First-principles data

a NaClF2(10-10) slab [R-3m, No. 166] (8.6 Å film) was studied in GGA-PBEsol, where its average nearest-neighbor distance equals 1.942 Å, its separation of the film's two opposite outermost atomic planes equals 8.524 Å and its separation of the closest pair of atoms equals 1.783 Å.
The (100) surface of BaSrSi [Pnma] (12.6 Å film) was studied in HSE, where its average nearest-neighbor distance equals 3.264 Å, its separation of the film's two opposite outermost atomic planes equals 11.89 Å and its separation of the closest pair of atoms equals 3.121 Å.
Within HSE, the (100) surface of Sr2CdAs2 [Cmc21] (4.4 Å film) is found to have an average nearest-neighbor distance of 2.827 Å, a separation of the film's two opposite outermost atomic planes of 3.429 Å and a separation of the closest pair of atoms of 2.718 Å.
A (100) slab of BaMg2Ge2 (about 9 Å thick, with Al for the outermost Mg) was studied in GGA-PBEsol, where its average nearest-neighbor distance equals 2.756 Å, its vertical distance between the top and bottom atoms equals 6.904 Å and its minimum distance d_min from a substitution site to any atom in the rest of the slab equals 2.571 Å.
Within r²SCAN, an In2SbTe(110) slab [P4/mmm, No. 123] (6.1 Å film) is found to have an average nearest-neighbor distance of 2.946 Å, a separation of the film's two opposite outermost atomic planes of 3.488 Å and a separation of the closest pair of atoms of 2.895 Å.
a NaCdPS4(100) slab [I-4, No. 82] (12.8 Å film) was studied in GGA-PBEsol, where its average nearest-neighbor distance equals 2.210 Å, its separation of the film's two opposite outermost atomic planes equals 11.58 Å and its separation of the closest pair of atoms equals 1.970 Å.
Within HSE, a ScBiO3(100) slab [P21/c, No. 14] (13.0 Å film) is found to have an average nearest-neighbor distance of 2.058 Å, a separation of the film's two opposite outermost atomic planes of 11.50 Å and a separation of the closest pair of atoms of 1.978 Å.
a CaAgCuSi2(100) slab [I-4m2, No. 119] (6.2 Å film) was studied in r²SCAN, where its average nearest-neighbor distance equals 2.514 Å, its separation of the film's two opposite outermost atomic planes equals 4.578 Å and its separation of the closest pair of atoms equals 2.302 Å.
a NiAs-type barium oxide(10-10) slab [P63/mmc, No. 194] (6.5 Å film) was studied in HSE, where its average nearest-neighbor distance equals 2.616 Å, its separation of the film's two opposite outermost atomic planes equals 4.936 Å and its separation of the closest pair of atoms equals 2.582 Å.
a Pt5AgZn6(010) slab [Cmmm, No. 65] (12.0 Å film) was studied in r²SCAN, where its average nearest-neighbor distance equals 2.640 Å, its separation of the film's two opposite outermost atomic planes equals 10.40 Å and its separation of the closest pair of atoms equals 2.580 Å.
a W5Mo7(100) slab [C2/m, No. 12] (20.0 Å film) was studied in r²SCAN, where its average nearest-neighbor distance equals 2.700 Å, its separation of the film's two opposite outermost atomic planes equals 17.72 Å and its separation of the closest pair of atoms equals 2.654 Å.
a RhPt3Sb8(0001) slab [R-3, No. 148] (7.4 Å film) was studied in r²SCAN, where its average nearest-neighbor distance equals 2.666 Å, its separation of the film's two opposite outermost atomic planes equals 5.943 Å and its separation of the closest pair of atoms equals 2.650 Å.
Within HSE, a MgAgP(110) slab [F-43m, No. 216] (10.7 Å film) is found to have an average nearest-neighbor distance of 2.595 Å, a separation of the film's two opposite outermost atomic planes of 8.787 Å and a separation of the closest pair of atoms of 2.548 Å.
Within r²SCAN, the (001) surface of NbNi2 [I4/mmm] (15.6 Å film) is found to have an average nearest-neighbor distance of 2.566 Å, a separation of the film's two opposite outermost atomic planes of 14.19 Å and a separation of the closest pair of atoms of 2.551 Å.
Within HSE, a GaAlNP(110) slab [Pmc21, No. 26] (9.1 Å film) is found to have an average nearest-neighbor distance of 1.971 Å, a separation of the film's two opposite outermost atomic planes of 7.904 Å and a separation of the closest pair of atoms of 1.765 Å.
Within r²SCAN, a ZrNb3Al2C2(11-20) slab [P3m1, No. 156] (6.3 Å film) is found to have an average nearest-neighbor distance of 2.249 Å, a separation of the film's two opposite outermost atomic planes of 5.034 Å and a separation of the closest pair of atoms of 2.023 Å.
Within r²SCAN, the (010) surface of CsMgInAs2 [C2/m] (8.8 Å film) is found to have an average nearest-neighbor distance of 2.791 Å, a separation of the film's two opposite outermost atomic planes of 7.261 Å and a separation of the closest pair of atoms of 2.516 Å.
a B2 YbIr(110) slab (9.3 Å film) was studied in r²SCAN, where its average nearest-neighbor distance equals 2.832 Å, its separation of the film's two opposite outermost atomic planes equals 7.411 Å and its separation of the closest pair of atoms equals 2.769 Å.
Within HSE, the (110) surface of YSO [Cmce] (10.2 Å film) is found to have an average nearest-neighbor distance of 2.126 Å, a separation of the film's two opposite outermost atomic planes of 9.812 Å and a separation of the closest pair of atoms of 2.037 Å.
Within r²SCAN, a V11Cr(010) slab [Cmmm, No. 65] (12.5 Å film) is found to have an average nearest-neighbor distance of 2.490 Å, a separation of the film's two opposite outermost atomic planes of 10.35 Å and a separation of the closest pair of atoms of 2.429 Å.
a NbRuCu(110) slab [I4mm, No. 107] (6.8 Å film) was studied in r²SCAN, where its average nearest-neighbor distance equals 2.575 Å, its separation of the film's two opposite outermost atomic planes equals 4.713 Å and its separation of the closest pair of atoms equals 2.482 Å.
Within GGA-PBEsol, a Mn2Fe3Al4(10-10) slab [P-3m1, No. 164] (14.1 Å film) is found to have an average nearest-neighbor distance of 2.390 Å, a separation of the film's two opposite outermost atomic planes of 12.99 Å and a separation of the closest pair of atoms of 2.251 Å.
Within r²SCAN, a TiPt7(100) slab [I4/mmm, No. 139] (5.8 Å film) is found to have an average nearest-neighbor distance of 2.699 Å, a separation of the film's two opposite outermost atomic planes of 3.861 Å and a separation of the closest pair of atoms of 2.671 Å.
a Zr8Si(001) slab [I4/mmm, No. 139] (6.3 Å film) was studied in r²SCAN, where its average nearest-neighbor distance equals 2.950 Å, its separation of the film's two opposite outermost atomic planes equals 4.359 Å and its separation of the closest pair of atoms equals 2.891 Å.
a fluorite-type mercuric fluoride(110) slab (3.9 Å film) was studied in HSE, where its average nearest-neighbor distance equals 2.310 Å, its separation of the film's two opposite outermost atomic planes equals 2.069 Å and its separation of the closest pair of atoms equals 2.310 Å.
The (100) surface of TaWMo2 [Immm] (11.1 Å film) was studied in r²SCAN, where its average nearest-neighbor distance equals 2.636 Å, its separation of the film's two opposite outermost atomic planes equals 9.644 Å and its separation of the closest pair of atoms equals 2.453 Å.
Within r²SCAN, a SrRhGe3(100) slab [I4mm, No. 107] (6.6 Å film) is found to have an average nearest-neighbor distance of 2.611 Å, a separation of the film's two opposite outermost atomic planes of 4.506 Å and a separation of the closest pair of atoms of 2.390 Å.
a NbRh(100) slab [Pmma, No. 51] (6.8 Å film) was studied in r²SCAN, where its average nearest-neighbor distance equals 2.680 Å, its separation of the film's two opposite outermost atomic planes equals 4.434 Å and its separation of the closest pair of atoms equals 2.666 Å.
Within r²SCAN, a SrPt2GaAl(100) slab [I-4m2, No. 119] (10.5 Å film) is found to have an average nearest-neighbor distance of 2.643 Å, a separation of the film's two opposite outermost atomic planes of 8.343 Å and a separation of the closest pair of atoms of 2.465 Å.
a tetragonal barium peroxide(100) slab (15.1 Å film) was studied in HSE, where its average nearest-neighbor distance equals 1.865 Å, its separation of the film's two opposite outermost atomic planes equals 13.27 Å and its separation of the closest pair of atoms equals 1.466 Å.
A (001) film of Ca4LaSe5 (about 15 Å thick ({100} on the underlying cubic axes), with Sr for the outermost Ca) was studied in GGA-PBEsol, where its average nearest-neighbor distance equals 2.952 Å, its vertical distance between the top and bottom atoms equals 12.06 Å and its minimum distance d_min from a substitution site to any atom in the rest of the slab equals 2.952 Å.
Within GGA-PBEsol, a (100) slab of HfZrTa2Si2 (about 8 Å thick, with V for the outermost Ta) is found to have an average nearest-neighbor distance of 2.665 Å, a vertical distance between the top and bottom atoms of 5.807 Å and a minimum distance d_min from a substitution site to any atom in the rest of the slab of 2.600 Å.